At the r²SCAN level, trigonal Cd3S2Te [No. 156] shows a lowest optical phonon at the zone centre (negative if imaginary) of 28.05 cm⁻¹.
At the DFT-LDA level, orthorhombic CsAsCl4 [No. 65] shows a lowest optical phonon at the zone centre (negative if imaginary) of -101.2 cm⁻¹.
According to PET-OMAD-S (machine-learned potential), monoclinic ZrTi3Si2Ge2 [No. 6] has a lowest optical phonon at the zone centre (negative if imaginary) of 130.2 cm⁻¹.
According to PET-OMat-S (machine-learned potential), rhombohedral Mg5S3Se2 [No. 160] has a lowest optical phonon at the zone centre (negative if imaginary) of 36.72 cm⁻¹.
At the GGA-PBE level, rhombohedral AlBNAs [No. 160] (biaxially strained by -0.75% in the (0001) plane) shows a lowest optical phonon at the zone centre (negative if imaginary) of 157.2 cm⁻¹.
According to PET-OMat-S (machine-learned potential), hexagonal NiFe2Co [No. 187] has a lowest optical phonon at the zone centre (negative if imaginary) of 64.32 cm⁻¹.
According to Stillinger-Weber (force field), monoclinic Hg2ZnSSe2 [No. 8] has a lowest optical phonon at the zone centre (negative if imaginary) of 60.05 cm⁻¹.
According to MACE-MPA-0 (machine-learned potential), hexagonal Li7Mg [No. 187] has a lowest optical phonon at the zone centre (negative if imaginary) of 91.59 cm⁻¹.
At the WC level, monoclinic BiSbSe3 [No. 9] shows a lowest optical phonon at the zone centre (negative if imaginary) of 36.22 cm⁻¹.
According to PBE+D3(BJ), rhombohedral Al2PAs [No. 160] has a lowest optical phonon at the zone centre (negative if imaginary) of 86.02 cm⁻¹.
At the PET-MAD-S 1.6 (machine-learned potential) level, hexagonal beryllium [No. 194] shows a lowest optical phonon at the zone centre (negative if imaginary) of 464.0 cm⁻¹.
At the GGA-PBEsol level, monoclinic Li2In2SeS3 [No. 5] shows a lowest optical phonon at the zone centre (negative if imaginary) of 74.23 cm⁻¹, a mean electronic relative permittivity of 5.383 and a long-wavelength refractive index (mean over directions) of 2.320.
According to MACE-MPA-0+D3(BJ) (machine-learned potential), monoclinic In7AlP6As2 [No. 6] has a lowest optical phonon at the zone centre (negative if imaginary) of 40.75 cm⁻¹.
At the MEAM (force field) level, wurtzite aluminium nitride [No. 186] ((0001)-plane biaxial strain: -1.5%, cell clamped out of plane) shows a lowest optical phonon at the zone centre (negative if imaginary) of 185.3 cm⁻¹.
According to GGA-PBE, orthorhombic TaVN2 [No. 25] (-3% [100] uniaxial strain) has a lowest optical phonon at the zone centre (negative if imaginary) of 234.4 cm⁻¹.
According to r²SCAN, tetragonal Al3As2Sb [No. 119] (biaxially strained by +1% in the (001) plane) has a lowest optical phonon at the zone centre (negative if imaginary) of 79.27 cm⁻¹, a mean electronic relative permittivity of 9.091 and a long-wavelength refractive index (mean over directions) of 3.015.
At the PET-MAD-S 1.6 (machine-learned potential) level, trigonal Hg2AsBr [No. 156] shows a lowest optical phonon at the zone centre (negative if imaginary) of 12.16 cm⁻¹.
At the EAM (force field) level, Cu3Au-type PtCu3 shows a lowest optical phonon at the zone centre (negative if imaginary) of 143.0 cm⁻¹.
At the GGA-PBEsol level, K2TaNbO6 [Pm] (-2.25% biaxial strain in the (001) plane) shows a lowest optical phonon at the zone centre (negative if imaginary) of 73.95 cm⁻¹.
According to r²SCAN, orthorhombic SiGe [No. 51] (biaxially strained by +3% in the (010) plane) has a lowest optical phonon at the zone centre (negative if imaginary) of 113.1 cm⁻¹.
According to GGA-PBEsol, lithium-intercalated graphite (LiC6) (biaxially strained by +1.5% in the (0001) plane) has a lowest optical phonon at the zone centre (negative if imaginary) of 234.5 cm⁻¹.
According to GGA-PBEsol, rhombohedral LiBiCl6 [No. 148] (+2% [0001] uniaxial strain) has a lowest optical phonon at the zone centre (negative if imaginary) of 66.08 cm⁻¹.
According to MACE-MPA-0 (machine-learned potential), Li2TaNbS6 [R3] has a lowest optical phonon at the zone centre (negative if imaginary) of 76.25 cm⁻¹.
According to PET-OMat-S (machine-learned potential), W3Mn [R-3m] has a lowest optical phonon at the zone centre (negative if imaginary) of 88.32 cm⁻¹.